First-principles data

We ran AM05 on a slab cut parallel to the (110) plane of LaCd (about 11 Å thick, with Hg for the outermost Cd) and found that its density of states within about 0.2 eV of the Fermi level is 1.041 states/eV per atom.

When the CoCuSn2 (11-20) surface in No. 164 (6.0 Å film) is calculated with PBEsol, the density of states within about 0.2 eV of the Fermi level is 0.755 states/eV per atom.

We ran PBE on Zn2STe in No. 160 and found that its volume is 24.6 Å³/atom.

We ran LDA on the V_F^0 defect in rhombohedral aluminum fluoride (32-atom cell) and found that its net spin moment of the cell is 1 μB and its largest spin moment on one atom is 0.099 μB.

We ran WC on the 2H-silver (0001) surface (7.1 Å film) and found that its density of states within about 0.2 eV of the Fermi level is 0.302 states/eV per atom.

We ran PBEsol on the PdPt5Ge3 (010) surface in No. 38 (17.3 Å film) and found that its calculated band gap is 0.00 eV.

When the PtPdGe2 (100) surface in No. 31 (5.5 Å film) is calculated with PBE, the work function is 4.53 eV.

When the V_Mo^0 defect in WMoO6 in No. 99 (32-atom cell) is calculated with PBEsol, the net spin moment of the cell is 4 μB and the largest spin moment on one atom is 1.354 μB.

We ran r2SCAN+D4 on the (100) surface of KAuS in Cmcm (6.3 Å film) and found that its electron affinity is 2.22 eV.

When the rutile ruthenium dioxide (100) surface (11.2 Å film) is calculated with PBEsol, the surface energy is 1.67 J/m2.

When the (110) surface of W in Im-3m (8.9 Å film) is calculated with LDA+SOC (remark: doubtful: it includes the strain energy of another functional's geometry), the surface energy is 3.68 J/m2. In experiments on W (Im-3m), the mean surface energy is 2.765 J/m².

We ran PBEsol on Sn4S6TeSe in No. 160 and found that its density is 4.886 g/cm³, its mean distance to the nearest neighbour is 2.616 Å, its lattice constant a is 7.595 Å, its lattice constant c is 17.83 Å, its mean distance from Se to its 3 nearest neighbours is 2.710 Å and its mean distance from Te to its 3 nearest neighbours is 2.881 Å.